Calculated properties

* Pd2InS3 in P-3m1, P_S, 1 in 18: DFT-PBEsol substitution energy E_sub 0.28 eV
* Ba4Pd3 in I-43d, Li_Pd, 1 in 12: DFT (r2SCAN) lattice constant a 9.882 Å, ⟨dNN⟩ (dopant site, 4-fold coordination) 3.412 Å, per-atom volume change ΔV/V0 2.315 %
* Mg3CdTe4 in P-4m2, Sb substituting for Te (next to 2 Cd and 2 Mg), 1 in 16: DFT-PBEsol (remark: doubtful) total spin magnetic moment of the cell 0.333 μB, max. atomic spin moment ms 0.099 μB
* CsK2CdF5 in Immm, neutral V_Cd, 36-atom cell, from the pure elements: DFT (r2SCAN) defect formation energy 8.39 eV
* scheelite-type ZrSiO4, Co_Si, 1 in 4: DFT (r2SCAN) total spin magnetic moment of the cell 5 μB, max. atomic spin moment ms 3.174 μB
* Ti2Ni2Al in P4/mbm, (100) surface, 10.1 Å film: HSEsol workfunction 3.90 eV
* Ca2Cu3ZnGa4 in P-4m2, neutral Zn_Ga (site 1 of 3), 30-atom cell: DFT-PBEsol near-Fermi-level density of states (DOS, window half-width ≈ 0.4 eV) 0.413 states/eV per atom
* Mn2Ni3Si in P6_3/mmc, Zn_Si, 1 in 6: hybrid DFT (HSE06) near-Fermi-level density of states (DOS, window half-width ≈ 0.4 eV) 0.331 states/eV per atom, spin polarization near EF -4.98 %, total spin magnetic moment of the cell 56.2 μB, max. atomic spin moment ms 4.253 μB
* Sc5Ga3 in C2/m, Y_Sc (site 3 of 4), 1 in 20: DFT (r2SCAN) lattice constant a 8.070 Å, lattice parameter b 14.02 Å, lattice constant c 5.975 Å, ⟨dNN⟩ (dopant site, 15-fold coordination) 3.382 Å, per-atom volume change ΔV/V0 1.103 %
* TiMnAl2 in P4/mmm, Cu_Mn, 1 in 8: DFT (r2SCAN) near-Fermi-level density of states (DOS, window half-width ≈ 0.4 eV) 0.628 states/eV per atom, spin polarization near EF -22.49 %, total spin magnetic moment of the cell 21.38 μB, max. atomic spin moment ms 3.256 μB
* ordered Mg0.25Cd0.75Se0.25Te0.75(11-20) slab in P3m1, 6.8 Å film: DFT (r2SCAN) ionisation energy 5.85 eV
* AuInSn in P63mc, Zn substituting for Au, 1 in 8: DFT-PBEsol substitution energy E_sub 0.61 eV
* SiTe2 in C2/c: BEEF-vdW computed maximum gap around the Fermi energy 0.258 eV, computed energy gap between occupied and unoccupied states 0.258 eV
* LT-TiPtGe: DD-RSH-CAM computed maximum gap around the Fermi energy 1.393 eV, computed energy gap between occupied and unoccupied states 1.393 eV
* CaPdIn2, thin (001)-oriented layer, about 8 Å thick, with Sn for the outermost In: hybrid DFT (HSE06) near-Fermi-level density of states (DOS, window half-width ≈ 0.2 eV) 0.530 states/eV per atom
* CdCN2 in R-3m, Sn_Cd, 1 in 8: r²SCAN+D3(BJ) substitution energy E_sub 1.20 eV
* Mo2Co2Ni3Si8 in R3m, As substituting for Si (site 6 of 8), 1 in 24: HISS near-Fermi-level density of states (DOS, window half-width ≈ 0.4 eV) 0.284 states/eV per atom
* Fe4CoPt2Ni(110) slab in P4mm, 9.4 Å film: hybrid DFT (HSE06) (remark: doubtful: it includes the strain energy of another functional's geometry) surface energy per unit area 2.07 J/m^2
* Co3Ni8(100) slab in C2/m, 11.3 Å film: DFT (r2SCAN) workfunction 4.64 eV
* Ni3Au2CuSn6(10-10) slab in P-3m1, 3.5 Å film: DFT (LDA) near-Fermi-level density of states (DOS, window half-width ≈ 0.2 eV) 0.623 states/eV per atom
* InFeB2O6 in R-3, Al substituting for In, 1 in 4: DFT (r2SCAN) (remark: not the ground state) lattice constant a 4.694 Å, lattice constant c 14.82 Å, ⟨dNN⟩ (dopant site, 6-fold coordination) 1.975 Å, per-atom volume change ΔV/V0 -3.085 %
* TiNiAl6(010) slab in C2/m, 5.9 Å film: DFT (LDA) workfunction 4.26 eV
* BaSb2B2O7 in R32, Ge_Sb, 1 in 8: DFT-PBEsol substitution energy E_sub 0.52 eV
* HfSnPtS6, Bi substituting for Pt in a sheet, 1 in 4: hybrid DFT (HSE06) substitution energy E_sub 1.64 eV